Simulation summary

At the MACE-MPA-0 (machine-learned potential) level, ScZnAuC2 (P-4m2) (remark: without LO-TO splitting) shows an ω_max(Γ) of 406 cm^-1.
According to GGA-PBEsol, KSn2PCl6 (P4/mmm) has a volumetric mass density of 2.894 g/cm3, a mean nearest-neighbor separation of 2.858 Å, a lattice constant a of 5.266 Å, a cell parameter along the c axis of 10.76 Å and an average K-site bond length (12 nearest neighbors) of 3.597 Å.
According to GGA-PBE, Cr3Fe3Sn2 (P-6m2) has a D(E) averaged from about 0.2 eV below to about 0.2 eV above EF of 0.695 states/eV per atom, a spin polarisation in the vicinity of the Fermi level of 21.77 % and a maximum local spin moment of 2.217 μ_B.
At the MACE-MPA-0 (machine-learned potential) level, CrTi2TaC4 (Cmmm) shows a cell volume per atom of 9.9 A^3/atom.